First-principles data

r²SCAN+D3(BJ) run on Pt3TeS2Se3 in Cm, no. 8, uniaxially strained by -2% along [010] finished: length of lattice vector a = 12.49 Å, length of lattice vector b = 3.646 Å, c = 8.477 Å, mass density = 8.838 g/cm3, average distance from each atom to its closest neighbor = 2.469 Å, minimum distance from S to its nearest neighbors = 2.390 Å
PBEsol run on ordered Sn0.5Ge0.5Se2 in C2, no. 5 (remark: doubtful) finished: static relative permittivity = 12.8
PBEsol run on MgNbPt2 in P4/mmm finished: elastic tensor component C13 = 129.6 GPa, elastic tensor component C33 = 245.9 GPa, elastic tensor component C44 = 118.9 GPa, free-carrier plasma energy averaged over all directions = 5.530 eV, ħω_p,ab = 5.514 eV, c-axis Drude plasma frequency = 5.562 eV
HSE06 run on RbCl2F in P4/mmm, no. 123, uniaxially strained by +1% along [100] finished: calculated minimum direct band gap = 4.210 eV, elastic strain energy = 0.212 meV/atom, uniaxial normal stress (compression negative) = 0.241 GPa
HSE06 run on Li2Mg2InGaO6 in C2 finished: average distance from In to its 6 nearest neighbors = 2.152 Å, average distance from Ga to its 6 nearest neighbors = 2.023 Å
PET-MAD-S 1.6 (machine-learned potential) run on CuTiZr2 in P42/mmc, no. 131 (remark: without LO-TO splitting) finished: highest-frequency Γ mode without LO–TO splitting = 260 1/cm
r2SCAN run on AgCu3 in Cmmm, no. 65 finished: calculated band gap Eg = 0.00 eV
r²SCAN+rVV10 run on ZnGe3O4 in Pmm2 finished: wavenumber of the lowest-lying optical phonon at the Brillouin zone centre (negative if imaginary) = -133.2 1/cm
PBEsol run on SnCdTl2Te4 in I-42m, no. 121 finished: heat of formation = -0.10 eV atom⁻¹
PBEsol+DMFT run on NiPtIr2 in Pmmm, no. 47 finished: max. long-lived d moment (PM state) = 0.155 μ_B, instantaneous d-shell moment (maximum over sites) = 1.063 μ_B, quasiparticle mass enhancement = 1.178
PBEsol run on SnBaLi2O4 in I-42m, no. 121 finished: electron band mass = 0.44 m_e
MS-PBEl run on Pd5ScSi in P4/mmm, no. 123 finished: atomic volume = 15.4 Å³ per atom